Computed values

Q: What does hybrid DFT (HSE06) give for Hf incorporated on the Al sublattice paired with Hf incorporated on the Al sublattice in wurtzite aluminum nitride (P63mc, No. 186) (charge -1, spin 1/2, about Cs symmetry, nucleus: Al with 4 N at 1.80 to 1.90 Å, 3.2 Å from the atom with the most spin, mean of 2 alike) (remark: the isotropic part lacks core polarization)?
A: The principal ²⁷Al hyperfine coupling of smallest magnitude is 14.4 MHz, the ²⁷Al principal hyperfine constant Aii (middle in magnitude) is 14.7 MHz and the principal ²⁷Al hyperfine coupling of largest magnitude is 18.0 MHz.

Q: What does hybrid DFT (HSE06) give for a vacant Al site paired with Hf incorporated on the Al sublattice in θ-aluminum oxide (C2/m, No. 12) (charge 0, spin 1, on the Al site with 4 O at a mean 1.77 Å and the Al site with 4 O at a mean 1.77 Å, about Cs symmetry, nucleus: Al with 4 O at 1.75 to 1.79 Å, 3.17 Å from the atom with the most spin, mean of 2 alike) (remark: the ground state is unsure; the isotropic part lacks core polarization)?
A: The principal ²⁷Al hyperfine coupling of smallest magnitude is -1.26 MHz, the ²⁷Al principal hyperfine constant Aii (middle in magnitude) is -1.87 MHz and the principal ²⁷Al hyperfine coupling of largest magnitude is -2.15 MHz.

Q: What does hybrid DFT (HSE06) give for B incorporated on the Si sublattice paired with Al incorporated on the Si sublattice in sinoite (disilicon dinitride oxide) (charge -1, spin 1/2, about C1 symmetry, nucleus: Al with 1 O at 1.71 Å and 3 N at 1.80 to 1.90 Å, part of the defect, 1.9 Å from the atom with the most spin) (remark: the isotropic part lacks core polarization)?
A: The principal ²⁷Al hyperfine coupling of smallest magnitude is -23.6 MHz, the ²⁷Al principal hyperfine constant Aii (middle in magnitude) is -24.6 MHz and the principal ²⁷Al hyperfine coupling of largest magnitude is -25.0 MHz.

Task: estimate the hybrid DFT (HSE06) result for Al incorporated on the Zr sublattice paired with Al incorporated on the Zr sublattice in monoclinic zirconium dioxide (P21/c, No. 14) (charge -1, spin 1/2, about C1 symmetry, nucleus: Al with 6 O at 1.88 to 2.01 Å, part of the defect, 1.92 Å from the atom with the most spin) (remark: this charge is never the stable one; the isotropic part lacks core polarization).
Answer: principal ²⁷Al hyperfine coupling of smallest magnitude -18.9 MHz, ²⁷Al principal hyperfine constant Aii (middle in magnitude) -22.0 MHz and principal ²⁷Al hyperfine coupling of largest magnitude -22.3 MHz

Task: estimate the hybrid DFT (HSE06) result for Ca incorporated on the Ga sublattice paired with Al incorporated on the Ga sublattice in α-gallium nitride (charge +1, spin 1, about C1 symmetry, nucleus: Al with 4 N at 1.85 to 1.91 Å, part of the defect, 4.0 Å from the atom with the most spin) (remark: the isotropic part lacks core polarization).
Answer: principal ²⁷Al hyperfine coupling of smallest magnitude -0.62 MHz, ²⁷Al principal hyperfine constant Aii (middle in magnitude) -1.17 MHz and principal ²⁷Al hyperfine coupling of largest magnitude -1.24 MHz